First-principles data

| Crystal | Symmetry | Case | Theory | Remark | Result |
|---|---|---|---|---|---|
| monoclinic scandium gallium nitride Sc<sub>4</sub>GaN<sub>5</sub> | C2/m | (100) biaxial strain, ε = +2% | DFT-PBE | - | distance from gallium to the furthest atom in its first coordination sphere 2.256 Å; (100) out-of-plane strain -1.150 % |
| monoclinic cesium gallium telluride CsGaTe<sub>2</sub> | C2/c | (010) biaxial strain, ε = -1% | DFT-PBEsol | - | distance from gallium to the furthest atom in its first coordination sphere 2.648 Å; (010) out-of-plane strain 1.016 % |
| monoclinic GaAl<sub>3</sub>Ta<sub>2</sub>Sc<sub>2</sub>Si<sub>4</sub> | C2 | (001) biaxial strain, ε = -1% | DFT-PBE | - | distance from gallium to the furthest atom in its first coordination sphere 3.406 Å; (001) out-of-plane strain 0.650 % |
| GaAlN2O8 | C2 | +1.6% biaxial strain in the (001) plane | DFT-PBE | - | distance from gallium to the furthest atom in its first coordination sphere 1.929 Å; (001) out-of-plane strain -1.169 % |
| In4GaAs5 | Imm2 | - | DFT-r2SCAN | - | distance from gallium to the furthest atom in its first coordination sphere 2.521 Å |
| monoclinic iron gallium nitride Fe<sub>2</sub>GaN | P2<sub>1</sub> | (010) biaxial strain, ε = +1% | DFT-PBEsol | - | distance from gallium to the furthest atom in its first coordination sphere 2.194 Å; (010) out-of-plane strain -0.881 % |
| monoclinic gallium aluminum oxide Ga<sub>3</sub>AlO<sub>6</sub> | Cm | (100) biaxial strain, ε = -1.6% | DFT-PBE | - | distance from gallium to the furthest atom in its first coordination sphere 2.107 Å; (100) out-of-plane strain 1.910 % |
| monoclinic Ga<sub>2</sub>O<sub>3</sub> | - | (100) biaxial strain, ε = -2% | DFT-PBEsol | - | distance from gallium to the furthest atom in its first coordination sphere 2.048 Å; (100) out-of-plane strain 2.533 % |
| monoclinic Ga<sub>2</sub>Al<sub>2</sub>As<sub>3</sub>Bi | Pm | (001) biaxial strain, ε = -1.5% | DFT-PBE | - | distance from gallium to the furthest atom in its first coordination sphere 2.663 Å; (001) out-of-plane strain 0.743 % |
| orthorhombic Ga<sub>3</sub>AsSb<sub>2</sub> | Imm2 | uniaxial [100] strain of -1.6% | DFT-PBE | - | distance from gallium to the furthest atom in its first coordination sphere 2.687 Å; mean lateral strain ε<sub>lat</sub> 0.347 % |
| Ga2Al5As7 | C2 | +3% biaxial strain in the (100) plane | DFT-PBEsol | - | distance from gallium to the furthest atom in its first coordination sphere 2.504 Å; (100) out-of-plane strain -2.680 % |
| orthorhombic calcium gallium arsenide Ca<sub>5</sub>Ga<sub>2</sub>As<sub>6</sub> | Pbam | at p = 0.5 GPa | DFT-r2SCAN | - | distance from gallium to the furthest atom in its first coordination sphere 2.677 Å; relative volume variation -0.923 % |
| monoclinic Tl<sub>2</sub>Ga<sub>2</sub>SbBi<sub>3</sub> | Pm | (001) biaxial strain, ε = -1.2% | DFT-PBEsol | - | distance from gallium to the furthest atom in its first coordination sphere 3.044 Å; (001) out-of-plane strain 1.548 % |
| GaAl3N4 | Cm | -0.5% biaxial strain in the (001) plane | DFT-PBEsol | - | distance from gallium to the furthest atom in its first coordination sphere 1.948 Å; (001) out-of-plane strain 0.356 % |
| monoclinic gallium aluminum oxide GaAlO<sub>3</sub> | Cm | uniaxial [001] strain of -1% | DFT-PBEsol | - | distance from gallium to the furthest atom in its first coordination sphere 2.045 Å; mean lateral strain ε<sub>lat</sub> 0.327 % |
| monoclinic indium gallium nitride In<sub>3</sub>GaN<sub>4</sub> | C2/m | (001) biaxial strain, ε = -0.8% | DFT-PBEsol | - | distance from gallium to the furthest atom in its first coordination sphere 2.274 Å; (001) out-of-plane strain 0.597 % |
| tetragonal barium gallium tantalum oxide Ba<sub>2</sub>GaTaO<sub>6</sub> | P4/mmm | (100) biaxial strain, ε = +2.4% | DFT-PBEsol | doubtful | distance from gallium to the furthest atom in its first coordination sphere 2.198 Å |
| orthorhombic Ga<sub>5</sub>P<sub>2</sub>As<sub>3</sub> | Imm2 | - | DFT-PBEsol | - | distance from gallium to the furthest atom in its first coordination sphere 2.449 Å |
| Ga4NAs3 | Cmmm | at 8 GPa | DFT-PBE | - | distance from gallium to the furthest atom in its first coordination sphere 2.751 Å; relative volume variation -8.801 % |
| Ga | Cmce | +2.4% uniaxial strain along [010] | DFT-PBEsol | - | distance from gallium to the furthest atom in its first coordination sphere 2.774 Å; mean lateral strain ε<sub>lat</sub> -0.460 % |
| GaAl2N3 | C222 | at 7.5 GPa | DFT-r2SCAN | - | distance from gallium to the furthest atom in its first coordination sphere 1.931 Å; relative volume variation -3.330 % |
| orthorhombic nickel zinc gallium antimonide Ni<sub>3</sub>Zn<sub>3</sub>GaSb | Amm2 | (001) biaxial strain, ε = -2.4% | DFT-PBEsol | - | distance from gallium to the furthest atom in its first coordination sphere 3.036 Å; (001) out-of-plane strain 4.058 % |
| orthorhombic Hf<sub>2</sub>GaAl intermetallic | Cmmm | - | DFT-PBE | - | distance from gallium to the furthest atom in its first coordination sphere 3.014 Å |
| orthorhombic scandium aluminum gallium nitride Sc<sub>3</sub>AlGaN<sub>5</sub> | Imm2 | (010) biaxial strain, ε = +0.75% | DFT-PBE | - | distance from gallium to the furthest atom in its first coordination sphere 2.220 Å; (010) out-of-plane strain -0.556 % |